[HSE06] M-type TaLuO4, antimony atom occupying a lutetium lattice site, 1 in 4: calculated widest gap near the Fermi level = 3.907 eV, calculated gap between filled and empty levels = 3.907 eV
[vdW-DF2] tetragonal SrClBr [P4/nmm, No. 129], Br_i^×, 24-atom cell, from the pure elements (remark: doubtful: it includes the strain energy of another functional's geometry): formation energy = 0.9 eV
[PBEsol] orthorhombic K2PdTe2 [Immm, No. 71], (100) surface, 6.0 Å film: surface energy = 0.6 J/m²
[TM] FrMnBr3 [P63/mmc] (remark: not the ground state): largest spin moment on one atom = 4.439 μB
[r2SCAN] tetragonal VMn2Al5 [I4/mmm, No. 139] (remark: doubtful): density of states within about 0.4 eV of the Fermi level = 0.413 states/eV per atom, spin polarisation near the Fermi level = -24.58 %, largest spin moment on one atom = 2.879 μB
[r²SCAN+SOC] orthorhombic La2PtCu3 [Fmmm, No. 69], Ag_Pt, 1 in 6: density of states within about 0.4 eV of the Fermi level = 0.609 states/eV per atom
[HISS] orthorhombic CaPtAs [Pmc2_1, No. 26], (110) surface, 3.9 Å film: ionization potential = 3.0 eV
[rVV10] monoclinic ordered Hf0.6Zr0.4S1.2Te0.8 [Cm, No. 8], free-standing 2D crystal, 1 layer: formation energy = -1.2 eV per atom
[HSE06] orthorhombic FrPbBi [Imm2, No. 44]: calculated smallest direct gap = 1.179 eV
[MACE-MPA-0 (machine-learned potential)] orthorhombic CoNiB2 [Amm2, No. 38]: energy of mixing from CoB and NiB in the Cmcm structure = 2.067 meV/atom
[r2SCAN] Ti3Al [P63/mmc], Pb substituting for Ti, 1 in 18: substitution energy = 0.9 eV
[HSE06] monoclinic PdAu2Sn2 [C2/c, No. 15], (001) surface, 13.1 Å film: work function = 4.5 eV
[HISS] La2OS2, (010) film, about 8 Å thick (on the ordered crystal's own axes), with Te for the outermost S: electron affinity = 3.4 eV
[PBEsol] trigonal Ta3W4Mo2 [P-3m1, No. 164]: formation energy = -0.1 eV per atom
[HSE06] Ca3Sn [P63/m]: density of states within about 0.4 eV of the Fermi level = 0.309 states/eV per atom
[HSE06] hexagonal YSeF [P-6m2, No. 187] (remark: doubtful: it includes the strain energy of another functional's geometry): formation energy = -3.1 eV per atom